formula; case; functional; remark; transition level above valence band of Si0.75Ge0.25 (+1/0) [eV]
regular Si-Si bond with added N near the interface of SiO₂ on Si₀.₇₅Ge₀.₂₅(001) strained to Si; d_int = 1.6 Å (in Si₀.₇₅Ge₀.₂₅, from interface #1); hybrid DFT (HSE06); "one site in one model; one charge is only metastable; the defect moves or rebonds away from this site; its rebonding leaves an atom further out short of a bond; this method missed its lab check"; 0.98